Computed values

## La5Sn3P [P63/mcm]
DFT-r2SCAN results
imaginary part of the interband dielectric function at 3 eV: 11
imaginary part of the interband dielectric function at 5 eV: 9.1

## Sc3PTe2 [C2/c]
DFT-r2SCAN results
imaginary part of the interband dielectric function at 0.5 eV: 23
imaginary part of the interband dielectric function at 0.75 eV: 19
imaginary part of the interband dielectric function at 1 eV: 12
imaginary part of the interband dielectric function at 1.25 eV: 7.1
imaginary part of the interband dielectric function at 1.5 eV: 6.2
imaginary part of the interband dielectric function at 2 eV: 4.6

## Cu3HfTe4 [P-43m]
r2SCAN+rVV10 results
imaginary part of the interband dielectric function at 3 eV: 12
imaginary part of the interband dielectric function at 5 eV: 7.4

## Ca5Pt4Au [P4/mmm]
DFT-r2SCAN results
imaginary part of the interband dielectric function at 0.5 eV: 14
imaginary part of the interband dielectric function at 0.75 eV: 31
imaginary part of the interband dielectric function at 1 eV: 41
imaginary part of the interband dielectric function at 1.25 eV: 57
imaginary part of the interband dielectric function at 1.5 eV: 38
imaginary part of the interband dielectric function at 2 eV: 12

## CrMn2Pt [P4/mmm]
DFT-r2SCAN results
imaginary part of the interband dielectric function at 0.5 eV: 3.6
imaginary part of the interband dielectric function at 0.75 eV: 5.7
imaginary part of the interband dielectric function at 1 eV: 8.9
imaginary part of the interband dielectric function at 1.25 eV: 20
imaginary part of the interband dielectric function at 1.5 eV: 36
imaginary part of the interband dielectric function at 2 eV: 30

## BaAg2Al3 [C2/m]
DFT-r2SCAN results
imaginary part of the interband dielectric function at 3 eV: 12
imaginary part of the interband dielectric function at 5 eV: 3.1

## Fe4Si [I4/m]
DFT-r2SCAN results
imaginary part of the interband dielectric function at 3 eV: 13
imaginary part of the interband dielectric function at 5 eV: 6.6

## La3Pd2AgIn3 [P-62m]
DFT-r2SCAN results
imaginary part of the interband dielectric function at 3 eV: 12
imaginary part of the interband dielectric function at 5 eV: 6.5

## Ta3CrAl2C2 [P3m1]
DFT-r2SCAN results
imaginary part of the interband dielectric function at 0.5 eV: 50
imaginary part of the interband dielectric function at 0.75 eV: 37
imaginary part of the interband dielectric function at 1 eV: 31
imaginary part of the interband dielectric function at 1.25 eV: 22
imaginary part of the interband dielectric function at 1.5 eV: 22
imaginary part of the interband dielectric function at 2 eV: 19

## TaCuZn2 [P4mm]
DFT-r2SCAN results
imaginary part of the interband dielectric function at 0.5 eV: 55
imaginary part of the interband dielectric function at 0.75 eV: 41
imaginary part of the interband dielectric function at 1 eV: 26
imaginary part of the interband dielectric function at 1.25 eV: 19
imaginary part of the interband dielectric function at 1.5 eV: 15
imaginary part of the interband dielectric function at 2 eV: 13

## Mg5Sn6 [Immm]
DFT-r2SCAN results
imaginary part of the interband dielectric function at 0.5 eV: 169
imaginary part of the interband dielectric function at 0.75 eV: 64
imaginary part of the interband dielectric function at 1 eV: 23
imaginary part of the interband dielectric function at 1.25 eV: 11
imaginary part of the interband dielectric function at 1.5 eV: 6.3
imaginary part of the interband dielectric function at 2 eV: 3.3

## Ca12Pd6Bi [Im-3]
DFT-r2SCAN results
imaginary part of the interband dielectric function at 0.5 eV: 67
imaginary part of the interband dielectric function at 0.75 eV: 50
imaginary part of the interband dielectric function at 1 eV: 28
imaginary part of the interband dielectric function at 1.25 eV: 17
imaginary part of the interband dielectric function at 1.5 eV: 14
imaginary part of the interband dielectric function at 2 eV: 9.7

## Ti3Si [I4/mmm]
DFT-r2SCAN results
imaginary part of the interband dielectric function at 3 eV: 14
imaginary part of the interband dielectric function at 5 eV: 8.5

## Mg3Ga2Sn2 [C2/m]
DFT-r2SCAN results
imaginary part of the interband dielectric function at 0.5 eV: 34
imaginary part of the interband dielectric function at 0.75 eV: 22
imaginary part of the interband dielectric function at 1 eV: 21
imaginary part of the interband dielectric function at 1.25 eV: 22
imaginary part of the interband dielectric function at 1.5 eV: 21
imaginary part of the interband dielectric function at 2 eV: 25

## Ca2Rh3Ir2B4 [Fmmm]
DFT-r2SCAN results
imaginary part of the interband dielectric function at 0.5 eV: 16
imaginary part of the interband dielectric function at 0.75 eV: 21
imaginary part of the interband dielectric function at 1 eV: 16
imaginary part of the interband dielectric function at 1.25 eV: 22
imaginary part of the interband dielectric function at 1.5 eV: 25
imaginary part of the interband dielectric function at 2 eV: 15

## La2RuIr3Sb4 [P-4m2]
DFT-r2SCAN results
imaginary part of the interband dielectric function at 3 eV: 11
imaginary part of the interband dielectric function at 5 eV: 8.5

## LaYMgZn [F-43m]
DFT-r2SCAN results
imaginary part of the interband dielectric function at 0.5 eV: 78
imaginary part of the interband dielectric function at 0.75 eV: 34
imaginary part of the interband dielectric function at 1 eV: 23
imaginary part of the interband dielectric function at 1.25 eV: 23
imaginary part of the interband dielectric function at 1.5 eV: 21
imaginary part of the interband dielectric function at 2 eV: 19

## YMgZn17 [R3m]
DFT-r2SCAN results
imaginary part of the interband dielectric function at 3 eV: 16
imaginary part of the interband dielectric function at 5 eV: 3.6

## SmPd2Al3 [P6/mmm]
DFT-r2SCAN results
imaginary part of the interband dielectric function at 3 eV: 14
imaginary part of the interband dielectric function at 5 eV: 8.2

## SrNbO3 [I4/mcm]
DFT-r2SCAN results
imaginary part of the interband dielectric function at 3 eV: 0.56
imaginary part of the interband dielectric function at 5 eV: 1.3

## Ti3Al2 [R-3m]
DFT-r2SCAN results
imaginary part of the interband dielectric function at 3 eV: 15
imaginary part of the interband dielectric function at 5 eV: 6.9

## La2PdSi [P21/m]
DFT-r2SCAN results
imaginary part of the interband dielectric function at 0.5 eV: 50
imaginary part of the interband dielectric function at 0.75 eV: 40
imaginary part of the interband dielectric function at 1 eV: 27
imaginary part of the interband dielectric function at 1.25 eV: 21
imaginary part of the interband dielectric function at 1.5 eV: 20
imaginary part of the interband dielectric function at 2 eV: 17

## SrAu4In2Al [R-3m]
DFT-r2SCAN results
imaginary part of the interband dielectric function at 3 eV: 8.1
imaginary part of the interband dielectric function at 5 eV: 3.3

## Pd15AgBi4 [P4/mmm]
DFT-r2SCAN results
imaginary part of the interband dielectric function at 3 eV: 12
imaginary part of the interband dielectric function at 5 eV: 6.6

## Zr2TiNi [P4mm]
DFT-r2SCAN results
imaginary part of the interband dielectric function at 3 eV: 15
imaginary part of the interband dielectric function at 5 eV: 10

## MgNi2Sn [P63/mmc]
DFT-r2SCAN results
imaginary part of the interband dielectric function at 0.5 eV: 31
imaginary part of the interband dielectric function at 0.75 eV: 13
imaginary part of the interband dielectric function at 1 eV: 14
imaginary part of the interband dielectric function at 1.25 eV: 13
imaginary part of the interband dielectric function at 1.5 eV: 11
imaginary part of the interband dielectric function at 2 eV: 8.3

## La2NiPd3Ga2 [P3m1]
DFT-r2SCAN results
imaginary part of the interband dielectric function at 3 eV: 10
imaginary part of the interband dielectric function at 5 eV: 6.9

## Sr2NiSn2 [C2/m]
DFT-r2SCAN results
imaginary part of the interband dielectric function at 0.5 eV: 26
imaginary part of the interband dielectric function at 0.75 eV: 17
imaginary part of the interband dielectric function at 1 eV: 17
imaginary part of the interband dielectric function at 1.25 eV: 14
imaginary part of the interband dielectric function at 1.5 eV: 14
imaginary part of the interband dielectric function at 2 eV: 14

## Mg2Zn3Ge [R-3m]
DFT-r2SCAN results
imaginary part of the interband dielectric function at 0.5 eV: 44
imaginary part of the interband dielectric function at 0.75 eV: 65
imaginary part of the interband dielectric function at 1 eV: 80
imaginary part of the interband dielectric function at 1.25 eV: 47
imaginary part of the interband dielectric function at 1.5 eV: 35
imaginary part of the interband dielectric function at 2 eV: 25

## YFeAl5 [P4/mmm]
DFT-r2SCAN results
imaginary part of the interband dielectric function at 3 eV: 17
imaginary part of the interband dielectric function at 5 eV: 10

## SrAg2Al2 [P4/nmm]
DFT-r2SCAN results
imaginary part of the interband dielectric function at 0.5 eV: 80
imaginary part of the interband dielectric function at 0.75 eV: 43
imaginary part of the interband dielectric function at 1 eV: 23
imaginary part of the interband dielectric function at 1.25 eV: 23
imaginary part of the interband dielectric function at 1.5 eV: 18
imaginary part of the interband dielectric function at 2 eV: 12

## Hf2Zr3TiN6 [C2/m]
DFT-r2SCAN results
imaginary part of the interband dielectric function at 0.5 eV: 75
imaginary part of the interband dielectric function at 0.75 eV: 19
imaginary part of the interband dielectric function at 1 eV: 8.5
imaginary part of the interband dielectric function at 1.25 eV: 5.0
imaginary part of the interband dielectric function at 1.5 eV: 3.5
imaginary part of the interband dielectric function at 2 eV: 2.3